Computed values

Q: What does r2SCAN ΔSCF on r2SCAN+rVV10 geometries give for a C atom (bonded to 3 H and Si; one of 2 alike) of intact adsorbed SiMe2(NMe2)2 on adsorbate-free Ru(0001) (adsorbate coverage of 0.99 per nm²) (remark: not checked against measurements; the hole is probably overscreened in this small cell)?
A: The binding-energy shift ΔE_B of the C 1s level from that of C bound to 3 H and Si in gaseous (CH3)2Si[N(CH3)2]2 after addition of the adsorbate-free surface's work function φ is -0.02 eV and the final-state (screening) part of the C 1s shift (relative to C bonded to 3 H and Si in gaseous SiMe2(NMe2)2, after adding the adsorbate-free surface's work function) is -2.30 eV.

Q: What does PBEsol ΔSCF on HSE06 geometries give for a C atom (bonded to 1 O at 1.47 Å and 3 Si at 1.87 to 1.92 Å; 0.8 Å into the 4H-SiC from the interface at the C face (000-1) of 4H-SiC) in a stack of model 4 of SiO₂ on polar 4H-SiC surfaces (remark: atoms' shifts narrowly missed their lab check; one small model of the interface)?
A: The C 1s binding energy shift relative to the average inside the 4H-SiC is 1.72 eV, the C 1s core-level shift in the initial-state approximation with respect to the average line inside the 4H-SiC is 1.46 eV and the final-state screening component of the C 1s XPS shift from the mean line in the bulk-like region of the 4H-SiC is 0.26 eV.